DFT results

Formula; Space group; Case; Method; Result
ZrTaB2; #123; keeping the ZrTaC2 lattice; GGA-PBEsol; "electronic density of states near the Fermi level (within about 0.2 eV) 0.283 states/eV per atom; Fermi-surface average of vF 8.239 10⁵ m/s"
CuGaO2; #107; P = 8 GPa; r2SCAN+D4; "electronic density of states near the Fermi level (within about 0.2 eV) 0.316 states/eV per atom; Fermi-surface average of vF 4.747 10⁵ m/s"
FeMn2Ni; P4/mmm; on the lattice of FePt2Ni; GGA-PBE; "electronic density of states near the Fermi level (within about 0.2 eV) 1.106 states/eV per atom; Fermi-surface average of vF 2.584 10⁵ m/s; electron spin polarization in an energy window around EF -35.43 %; maximum site-projected spin moment 3.437 μ_B"
Cu2AgSn; #225; sheared by +4.5% between the [110] and [001] axes; r²SCAN; "electronic density of states near the Fermi level (within about 0.2 eV) 0.207 states/eV per atom; Fermi-surface average of vF 12.90 10⁵ m/s; energy relative to the unstrained structure 6.005 meV/atom; shear stress component 2.749 GPa"